Computed values

MgLaAg₂ in No. 194
functional: TM
D(E) averaged from about 0.2 eV below to about 0.2 eV above EF: 0.876 states/eV per atom

Rh3Ni in Fmmm
functional: r2SCAN
volume per atom: 13.1 Å3/atom